- a-Si₃N₄ with 4.3 NH₂/nm² and 4.3 NH/nm², reaction N-H* + SiCl4 → N-SiCl3* + HCl, 1.16 nm² supercell, gas pressure 10 Pa: transition-state theory on optB88-vdW//r²SCAN+rVV10 (remark: r2SCAN+rVV10 missed its lab check on sticking probabilities; includes a surface proton's move; its edge-sharing tetrahedra may be unusually reactive; one patch of a glass that a learned potential made; the adsorbed by-product has given its proton to another atom; the slab has a lower form) lg(r_net / s⁻¹) per site, competing pathways excluded, T = 150 °C 4.2, lg(r_net / s⁻¹) per site, competing pathways excluded, T = 250 °C 3.9, lg(r_net / s⁻¹) per site, competing pathways excluded, T = 350 °C 3.5, lg(r_net / s⁻¹) per site, competing pathways excluded, T = 450 °C 3.1
- amorphous SiO₂ surface with an OH density of 4.1 nm⁻², reaction O-H* + Hf(MeCp)2Me(OMe) → O-Hf(MeCp)2Me* + MeOH (Hf(MeCp)2Me(OMe) = methoxo(methyl)bis(methylcyclopentadienyl)hafnium) at a full inhibitor layer of acetic acid (bound by AcOH + OH* → C2H3O2* + H2O; 3.4 per nm²), less one molecule per cell,, 1.45 nm² supercell, gas pressure 10 Pa: transition-state theory on rev-vdW-DF2//r²SCAN+rVV10 (remark: not checked against measurements; one patch of a glass that a learned potential made; the slab has a lower form; with estimated vibrations) lg(r_net / s⁻¹) per site, competing pathways excluded, T = 150 °C -4.0, lg(r_net / s⁻¹) per site, competing pathways excluded, T = 250 °C -4.0, lg(r_net / s⁻¹) per site, competing pathways excluded, T = 350 °C -4.0
- bare Ru(0001), reaction AlMe3 → C3H8Al* + H* (by C-H scission; AlMe3 = trimethylaluminium), 1.01 nm² cell, gas at 10 Pa: transition-state theory on r²SCAN+rVV10 (remark: this method missed its lab check on sticking probabilities; a lower path may exist; other bonds change too; with estimated vibrations) lg(r_net / s⁻¹) per site, competing pathways excluded, T = 150 °C 4.5, lg(r_net / s⁻¹) per site, competing pathways excluded, T = 250 °C 4.4, lg(r_net / s⁻¹) per site, competing pathways excluded, T = 350 °C 4.4, lg(r_net / s⁻¹) per site, competing pathways excluded, T = 450 °C 4.4
- amorphous HfO₂ surface with an OH density of 6.7 nm⁻², reaction C2H5S* + H* → EtSH at a full inhibitor layer of ethanethiol (bound by EtSH + OH* → C2H5S* + H2O; 3.3 per nm²), cell footprint 1.19 nm²: transition-state theory on r²SCAN+rVV10 (remark: this method missed its lab check on layers' densities and losses; one patch of a glass that a learned potential made; the reference surface relaxed to a lower form) lg(r_net / s⁻¹) per site, competing pathways excluded, T = 150 °C -8.4, lg(r_net / s⁻¹) per site, competing pathways excluded, T = 250 °C -3.4, lg(r_net / s⁻¹) per site, competing pathways excluded, T = 350 °C 0.0, lg(r_net / s⁻¹) per site, competing pathways excluded, T = 450 °C 2.4
- amorphous Al₂O₃ surface with an OH density of 7.2 nm⁻², reaction WF6 → WF5* + F* at a full inhibitor layer of acetic acid (bound by AcOH + OH* → C2H3O2* + H2O; 5.4 per nm²), 1.11 nm² supercell, gas pressure 10 Pa: transition-state theory on ωB97M-V//r²SCAN+rVV10 (remark: not checked against measurements; from a constrained structure, not a true saddle; one patch of a glass that a learned potential made; other bonds change too; the product can fall back, so it assumes a further step that takes 1 s; the reference layer relaxed to a lower form; the slab has a lower form; with estimated vibrations) lg(r_net / s⁻¹) per site, competing pathways excluded, T = 250 °C -16.3, lg(r_net / s⁻¹) per site, competing pathways excluded, T = 400 °C -15.4, lg(r_net / s⁻¹) per site, competing pathways excluded, T = 550 °C -14.9